Calculated properties

Formula & System & Method & Result \\
\hline
gaseous Co(CO)2(NO)(PH3)⁺ & doublet, cation of: dicarbonyl(nitrosyl)(phosphine)cobalt & ωB97X-D3(BJ) & maximum net Hirshfeld spin population (α − β) on one metal-bound CO 0.02; Hirshfeld spin population on the nitrosyl ligand -0.77; Hirshfeld spin on the phosphine ligand 0.04 \\
gaseous W(CO)3(PH3)⁺ & doublet, cation of: tricarbonyl(phosphine)tungsten & ωB97X-D3(BJ) & maximum net Hirshfeld spin population (α − β) on one metal-bound CO 0.09; Hirshfeld spin on the phosphine ligand 0.04 \\
gaseous W(CO)4(CNMe)⁻ & doublet, anion of: tetracarbonyl(methyl isocyanide)tungsten & ωB97X-D3(BJ) & maximum net Hirshfeld spin population (α − β) on one metal-bound CO 0.20; Hirshfeld spin population on the methyl isocyanide ligand 0.30 \\
gaseous W(CO)3(PH3)⁻ & doublet, anion of: tricarbonyl(phosphine)tungsten & ωB97X-D3(BJ) & maximum net Hirshfeld spin population (α − β) on one metal-bound CO 0.20; Hirshfeld spin on the phosphine ligand 0.17 \\